Crystal  Symmetry  Method  Tuned amount of Fock exchange in the short range [%]  ⟨r²⟩ − ⟨r⟩² of the Wannier function used for tuning [Å²]
anti-Ruddlesden–Popper Ba4As2O  I4/mmm  an optimally tuned hybrid (PBE-based)  26.9  4.26
triclinic BaPbSiO3(SeO3)  #1  an optimally tuned hybrid (PBE-based)  30.9  0.94